fluorinated α-Al2O3(0001), θ(F) = 10.2 nm⁻², ligand transfer F* + SiHCl(CH3)2 → H* + SiFCl(CH3)2, which hands H to a top Al atom (originally bonded to 2 O and 2 F), 1.37 nm² supercell by HSE06-D3(BJ)//r²SCAN+rVV10 (remark: not checked against measurements; the starting site has a lower form) -> energy of the most strongly bound state found (relative to the separated reactants) -0.60 eV, reaction energy (from the most strongly bound state found to the separated products) 0.87 eV